Computed values

monoclinic In<sub>2</sub>GaAlSb<sub>4</sub> (Pm, monoclinic); PET-OMat-S (machine-learned potential); K<sub>0</sub> 41 GPa
orthorhombic Si<sub>2</sub>Mo<sub>2</sub>CN (Cmmm, orthorhombic); MACE-MPA-0 (machine-learned potential) (remark: doubtful: it relaxed to a cell whose proportions differ from the given one's by over 8%); formation energy from the elements 0.28 eV atom⁻¹
rhombohedral TlGaSeTe (R3m, rhombohedral); PBE+D3(BJ); lattice parameter a 4.084 Å; c 24.55 Å; calculated density 6.755 g cm⁻³; mean distance to the closest neighbouring atom 2.659 Å; shortest bond length from Ga to its first coordination sphere 2.573 Å; longest Ga–X distance (X = first-shell neighbor) 2.631 Å
tetragonal Cu<sub>2</sub>CdTiS<sub>4</sub> (I-42m, tetragonal), (110) biaxial strain, ε = -1.5%; DFT (PBEsol) (remark: without LO-TO splitting); highest optical phonon frequency at Γ 420 1/cm